Compound, Space group, System, Theory, Lattice constant a [Å], Lattice constant c [Å], Mean distance from the doped site to its 6 nearest neighbours [Å], Change in volume per atom [%]
Ta₃Nb₄C₃N₄, "P3m1, No. 156", "S on the N site (site 3 of 4), doped with 8.33% sulfur", DFT (r2SCAN), 3.010, 20.23, 2.381, 2.043